First-principles data

SG4 predicts that the (001) surface of Li2TeS3 (space group P21/c) (7.7 Å film) has a CBM depth below vacuum of 4.24 eV.

DFT (LDA) predicts that Zn6Cu4PdNi (space group I4/mmm) (remark: doubtful: the cell and its end members may not have kept one structure) has an enthalpy of mixing ΔH_mix from the P4/mmm end members NiCu2Zn3 and PdCu2Zn3 of 9.081 meV per atom.

DFT-HSE06 gives Al2PBi (space group I-42d) a bulk modulus of 65 GPa.

DFT-r2SCAN gives a W-for-Ga substitution in Heusler GaMnCo2 (space group Fm-3m) (sublattice concentration 1/8) an energy of substitution of 0.22 eV.

DFT-PBEsol predicts that the (110) surface plane of chalcopyrite GaCuSe2 (space group I-42d) (7.9 Å slab) has a VBM depth below vacuum of 5.18 eV.

DFT-PBEsol gives NiCsC2N2Cl (space group I4/mmm) a maximum site-projected spin moment of 1.446 μ_B.

DFT-HSE06 gives Pt3Zn2 (space group R-3m) a theoretical band-gap energy of 0.00 eV.

DFT-r2SCAN gives a neutral missing Cd atom (next to 3 Se and 1 Te) in ZnCd3Se2Te2 (space group R3m) (pure-element reservoirs, 32-atom supercell) a formation energy E_f of 3.40 eV.

DFT-r2SCAN predicts that Ca substituting for Sr (18-fold site) in Sr3Ag9In2 (space group C2/m) (1 in 6) has a density of states N(E) averaged over approximately E_F ± 0.4 eV of 0.401 states/eV per atom.

DFT-PBEsol predicts that TiMnF6 (space group Fm-3m) (remark: doubtful) has a m_e* of 2.51 mₑ.

N12 predicts that neutral antisite Ti on the Al sublattice (next to 5 Al, 8 Co and 1 Ti) in Al4Co5Ti (space group P4/mmm) (calculated in a cell of 40 atoms) (remark: doubtful) has a net spin magnetization integrated over the cell of 0.490 μ_B.

r²SCAN0 gives a neutral missing Pb atom in PbCuF6 (space group P-1) (calculated in a cell of 32 atoms) (remark: doubtful: a missing or small moment may come from starting with too little spin, or none) a net spin magnetization integrated over the cell of 4 μ_B and a maximum site-projected spin moment of 1.288 μ_B.